Calculated properties

compound	space group	functional	result
Zr4InC2Se	No. 187	r²SCAN	colour CIELAB (L*) 75; colour CIELAB (a*) -3; colour CIELAB (b*) 11; colour CIELAB (C*) 11
YZr2Pt9	No. 123	r²SCAN	permittivity at 633 nm (ε1) 17; permittivity at 633 nm (ε2) 38
K4NiF6	No. 167	r²SCAN+U shifted to the HSE06 gap	onset of direct absorption at 1 per μm 7.82 eV; calculated onset above band gap 1.30 eV; onset of direct absorption at 10 per μm 7.88 eV; direct absorption at 589 nm 0.00 per μm; efficiency of an ideal solar cell 0.5 μm thick by direct absorption 0.0 %
In2MoTeO8	Cmmm	r²SCAN	states at the Fermi level 0.038 per eV per atom